OFR2 run on NbPd4Pt(100) surface [Cmmm, no. 65], 7.8 Å thick film (remark: doubtful: it includes the strain energy of another functional's geometry) finished: surface energy = 2.10 J/m2
PBEsol run on Ru2SnU2(100) surface [P4/mbm, no. 127], 7.5 Å thick film finished: surface energy = 1.85 J/m2
HISS run on Al5CuIrNi3(110) surface [P4mm, no. 99], 6.2 Å thick film (remark: doubtful: it includes the strain energy of another functional's geometry) finished: surface energy = 1.84 J/m2
r2SCAN+SOC run on AgAu3Pd3(0001) surface [P63/m, no. 176], 11.7 Å thick film (remark: doubtful: it includes the strain energy of another functional's geometry) finished: surface energy = 1.16 J/m2
r²SCAN run on LaMn2SiN [Cmcm], (100) surface, 5.7 Å film (remark: not the ground state; doubtful: it includes the strain energy of another functional's geometry) finished: surface energy = 1.64 J/m2
HSE06 run on BaPdSb2Zn(110) surface [P4/nmm, no. 129], 4.8 Å thick film (remark: doubtful: it includes the strain energy of another functional's geometry) finished: surface energy = 0.63 J/m2
HSE06 run on AuLaPtSi2(100) surface [P4/nmm, no. 129], 12.9 Å thick film (remark: doubtful: it includes the strain energy of another functional's geometry) finished: surface energy = 1.42 J/m2
HSE06 run on plutonium dodecaboride (PuB12) [Fm-3m, no. 225], (001) surface, 7.4 Å thick film (remark: doubtful: it includes the strain energy of another functional's geometry) finished: surface energy = 4.25 J/m2